Computed values

Calculations on the gas-phase reaction BH2Br → BH + HBr with ωB97M-V//PBE0-D3(BJ) (remark: not checked against measurements) yield a ΔH_298K for the reaction of 428.5 kJ mol⁻¹, a reaction Gibbs energy, ΔrG, at T = 298 K and p = 1 bar of 391 kJ mol⁻¹, a reaction Gibbs energy, ΔrG, at T = 500 K and p = 1 bar of 366 kJ mol⁻¹ and a reaction Gibbs energy, ΔrG, at T = 700 K and p = 1 bar of 339 kJ mol⁻¹.

Calculations on the metathesis reaction MoO₂Br₂ + SiH(CH₃)₃ → MoH(O)₂Br + SiBr(CH₃)₃ in the gas phase with r2SCAN-D4//ωB97X-D3(BJ) (remark: not checked against measurements) yield a 298 K reaction enthalpy of 33.0 kJ mol⁻¹.